low-density amorphous InGaZnO$_{4}$ (4.75 g/cm³), Zn atom (neighbours O at 1.89, 1.90 and 1.97 Å; H at 1.84 Å; nearest metal Zn at 2.80 Å; 1.84 Å from the defect) at an O vacancy holding two H (charge +2; as one H on metal and a hydroxyl; the missing O was bonded to 1 In and 3 Zn; nearest metals Zn at 1.9 Å, In at 1.9 Å, Zn at 2.0 Å, Zn at 3.1 Å and Zn at 3.2 Å) / HSE06 on r2SCAN geometries (remark: such values missed their lab check; a learned potential made the glass) / C_Q(⁶⁷Zn): 30.6 MHz / quadrupolar asymmetry parameter η$_{Q}$: 0.45